First-principles data

| Crystal | Symmetry | System | Method | Result |
|---|---|---|---|---|
| SnBGe₁₀ | P1 | pair in the far arrangement | DFT (r2SCAN) | unit-cell edge length a 8.395 angstrom; lattice parameter b 8.331 angstrom; unit-cell parameter c 8.980 angstrom; d_min(B–B) 4.345 angstrom |
| Al₃RuNb₈C₄ | Imm2 | neutral Nb monovacancy (site 2 of 4), 32-atom supercell | DFT-PBEsol | electronic DOS in a window of about ±0.4 eV centered on the Fermi energy 0.421 states/eV per atom |
| Fe7Ni | R-3m | neutral Fe vacancy (site 4 of 4), 32-atom cell | DFT-PBEsol | mean outward relaxation of the nearest neighbours around the defect -0.075 angstrom; greatest distance moved by any host atom 0.083 angstrom |
| Nb₄Ta₃C₇ | R3̄m | - | PET-MAD-S 1.6 (machine-learned potential) | elastic stiffness c44 186.3 GPa; ν_VRH 0.264 |